PBEsol+DMFT predicts that a Ni3MnMg2(10-10) slab (No. 194) (8.4 Å thick) has a theoretical band gap E_g of 0.00 eV.
hybrid DFT (HSE06) predicts that NiMoSi (No. 62) (remark: doubtful: it includes the strain energy of another functional's geometry) has an E_f of -0.48 eV atom⁻¹.
DFT-PBEsol predicts that a PtRh(10-11) slab (No. 166) (7.0 Å thick) has a surface energy σ of 2.37 J/m^2.
DFT-PBEsol predicts that UOS (No. 129) has an a-axis lattice constant of 3.740 Å, a unit cell dimension c of 6.619 Å, a density of 10.26 g/cc, a mean nearest-neighbor separation of 2.486 Å and a shortest interatomic distance of 2.301 Å. When it is measured, a = 3.84, c = 6.68 Å (tetragonal) and the density is 9.644 g/cm³ (tetragonal).